In2AlAs3 in I-4m2, No. 119, point defect Si_As (next to 2 Al and 2 In), 1 of 15 replaced by r2SCAN => substitution energy 2.11 eV
SnPtS4 in C2/m by LDA (remark: doubtful: it includes the strain energy of another functional's geometry) => formation energy -0.53 eV/atom
Ga2AsN in P-4m2 by PBEsol => bulk modulus 105 GPa
beta′-TiNi2Al by WC => density of states within about 0.4 eV of the Fermi level 0.760 states/eV per atom